Compound, Symmetry, System, Method, Remark, Result
titanium orthosilicate, P2, +1.6% uniaxial strain parallel to [010], rigid-ion Morse (force field), -, cell volume per atom 15.8 Å³ per atom
ZrSn3S8, R-3m, -, PW91, -, mh* (harmonic average over directions) 1.022 mₑ
Au7Ag3Sn2Bi3, P3m1, at 3 gigapascals, PBE, -, length of lattice vector a 4.594 Å; lattice constant c 18.80 Å; crystal density 12.40 g/cc; nearest-neighbor distance averaged over all atoms 2.836 Å; min. Sn–1NN distance 2.801 Å; distance from Sn to its farthest first-shell neighbor 3.277 Å
Mn5Pt2Pd3, P2/m, +3.6% biaxial strain in the (010) plane, PBE, -, cell volume per atom 15.8 Å³ per atom
Ti4SeS7, -, "2D sheet, uniaxial strain of +0.75% parallel to the shortest primitive vector", PBEsol, -, vacuum work function 5.67 eV
SrBiO2Cl, Cmcm, -, r²SCAN+rVV10, -, cell volume per atom 19.5 Å³ per atom
InAl2Sb3, P3m1, -, LDA, -, theoretical band-gap energy 0.49 eV
Ti5Al2C3, R-3m, -, PBEsol, -, DOS within ~0.2 eV of EF 0.310 states/eV per atom
Th2Sb2SeS, P21/m, at 3 gigapascals, PBEsol, -, DOS within ~0.4 eV of EF 0.569 states/eV per atom
Ag2BiNbO6, R-3, -, PBE, -, cell volume per atom 13.2 Å³ per atom
GaAlAs2, P3m1, -, LDA, -, cell volume per atom 22.2 Å³ per atom
CaZnSi2O6 clinopyroxene, -, strained +2.25% in shear between [100] and [010], r2SCAN, -, me* 0.42 mₑ
rock-salt tungsten carbide, -, -1% (110) biaxial strain, PBEsol, -, lowest Γ-point phonon frequency excluding acoustic modes (imaginary reported as negative) 420.0 1/cm
TiPt4Te6Se4, P3m1, -1.2% (0001) biaxial strain, PBEsol, -, DOS within ~0.4 eV of EF 0.384 states/eV per atom
Mo3VSe4Te4, Cm, -, rev-vdW-DF2, -, enthalpy of formation -0.46 eV/atom
InTl3C3, P-6m2, -, PBEsol, -, enthalpy of formation 1.47 eV/atom
SnGe, P63/mmc, -, r2SCAN, -, B0 59 GPa
Al4AsPSb2, Pm, at 4.5 gigapascals, PBE, doubtful, ⟨ε∞⟩ 10.43; long-wavelength index of refraction (isotropic average) 3.229
Nb2CN, Imm2, -, PBE, -, distance from C to its farthest first-shell neighbor 2.271 Å
SnHfS4, P-3m1, -, PBE+D3(BJ), -, me* 0.45 mₑ
L10 PtPd, P4/mmm, +1.5% biaxial strain in the (001) plane, PET-OMat-S (machine-learned potential), -, cell volume per atom 15.5 Å³ per atom
Al5PAs4, I-4, -, GFN1-xTB (tight binding), without LO-TO splitting, ω_max(Γ) 400 1/cm
NbWTe4, P-6m2, -3% biaxial strain in the (0001) plane, rev-vdW-DF2, -, length of lattice vector a 3.505 Å; lattice constant c 14.23 Å; crystal density 8.634 g/cc; nearest-neighbor distance averaged over all atoms 2.762 Å; min. W–1NN distance 2.737 Å; distance from W to its farthest first-shell neighbor 2.737 Å
TaTiSi2, R-3m, -, LDA, -, DOS within ~0.2 eV of EF 0.600 states/eV per atom; average electron speed at the Fermi level 4.041 10⁵ m/s